Simulation summary

LDA gives Ni2PtPd2Fe5 (space group P4mm, no. 99) (on the lattice of Fe5Co2PtNi2) a density of states within about 0.2 eV of the Fermi energy of 1.087 states/eV per atom, a spin polarisation near the Fermi level of -71.07 % and a max. atomic spin moment ms of 2.831 Bohr magnetons.
vdW-DF-cx predicts that palladium diarsenide (space group I4/mmm, no. 139) has a density of states within about 0.2 eV of the Fermi energy of 0.429 states/eV per atom and a mean Fermi velocity ⟨vF⟩ of 7.744 10⁵ m/s.